1. orthorhombic As1 Cu1 La2 S5 (Ima2, No. 46): PET-OMat-S (machine-learned potential) V/N 21.3 Å^3/atom
2. cubic Bi2 Ir1 (Fm-3m, No. 225): RPA@r²SCAN formation energy per atom 0.03 eV per atom
3. tetragonal Al1 Co1 Cu1 W1 (P4mm, No. 99): EAM (force field) (remark: doubtful: it relaxed to a cell whose proportions differ from the given one's by over 8%) lowest q = 0 optical phonon frequency ν_opt (minus sign if imaginary) 131.9 cm-1
4. trigonal Ga2 La1 Mg1 Ni2 (P-3m1, No. 164): PET-OMat-S (machine-learned potential) (remark: without LO-TO splitting) maximum zone-center phonon frequency (no LO-TO splitting) 293 cm-1
5. monoclinic Ga2 In1 N6 Y3 (C2/m, No. 12): r2SCAN meta-GGA formation energy per atom -0.91 eV per atom
6. rhombohedral Ra1 S1 Sr1 Te1 (R3m, No. 160), +1% uniaxial strain parallel to [0001]: DFT (PBEsol) static dielectric constant ε_0 13.4
7. Ti3Zn6Si2Ge (C2/m): PET-MAD-S 1.6 (machine-learned potential) V/N 14.3 Å^3/atom
8. trigonal S2 Sc2 Te1 (P-3m1, No. 164): r²SCANh computed E_gap 1.62 eV